tetragonal CaMgTl2Al (No. 119) by optB88-vdW => lowest optical phonon at the zone centre (negative if imaginary) 27.09 cm⁻¹
CaCu4P2 (Cmmm) by PET-MAD-S 1.6 (machine-learned potential) => lowest optical phonon at the zone centre (negative if imaginary) 102.5 cm⁻¹
B1 thallous chloride, -2% biaxial strain in the (110) plane by PET-OMat-S (machine-learned potential) => lowest optical phonon at the zone centre (negative if imaginary) 60.39 cm⁻¹
tetragonal BeZnPb2As4 (No. 121) by MACE-MPA-0 (machine-learned potential) => lowest optical phonon at the zone centre (negative if imaginary) 43.59 cm⁻¹